First-principles data

crystal	symmetry	theory	remark	result
cubic Cs2NaTcBr6	Fm-3m	r²SCAN+rVV10	-	calculated least direct gap 0.64 eV
Ra2LaBiO6	R3	r²SCANh	-	calculated least direct gap 3.50 eV; density 8.01 g/cm³; energy above competing phases 157 meV/atom
hexagonal CsPdF3	P63/mmc	HSE06	-	calculated least direct gap 3.80 eV; density 5.50 g/cm³
Sm6O8(O2)	C2/m	HSE06	4f levels left out	calculated least direct gap 5.24 eV